{"formula": "TiIrGe", "sg": "P-6m2", "case": "Sb substituting for Ge, 1 in 12", "xc": "mBEEF", "remark": "doubtful: it includes the strain energy of another functional's geometry", "substitution energy E_sub [eV]": 1.01}
{"formula": "MgW₂O₆", "sg": "Pmn2₁", "case": "N dopant on an O site (N_O) (site 1 of 4), 1 in 24", "xc": "PBEsol", "substitution energy E_sub [eV]": 2.38}
{"formula": "Ga₃AlP₂As₂", "sg": "P4̄m2", "case": "Be dopant on an Al site (Be_Al), 1 in 4", "xc": "HSE06", "remark": "doubtful: it includes the strain energy of another functional's geometry", "substitution energy E_sub [eV]": 1.67}
{"formula": "Ca₄PBr₅", "sg": "C2/m", "case": "Ge dopant on a P site (Ge_P), 1 in 4", "xc": "BLYP+D3", "remark": "doubtful: it includes the strain energy of another functional's geometry", "substitution energy E_sub [eV]": 2.76}
{"formula": "NbW2Mo", "sg": "F-43m", "case": "Re substituting for W (next to 4 Mo and 4 W), 1 in 16", "xc": "PBEsol", "substitution energy E_sub [eV]": -0.18}
{"formula": "YHfZn2", "sg": "P4/mmm", "case": "Hg substituting for Zn, 1 in 16", "xc": "GAM", "remark": "doubtful: it includes the strain energy of another functional's geometry", "substitution energy E_sub [eV]": 0.76}
{"formula": "In₂GaP₂Sb", "sg": "Cm", "case": "Mg dopant on an In site (Mg_In) (next to 3 P and 1 Sb), 1 in 12", "xc": "PET-MAD-S 1.6 (machine-learned potential)", "substitution energy E_sub [eV]": -0.43}
{"formula": "Rb₂TaSCl₅", "sg": "I4mm", "case": "N dopant on a S site (N_S), 1 in 4", "xc": "PBEsol", "substitution energy E_sub [eV]": 2.96}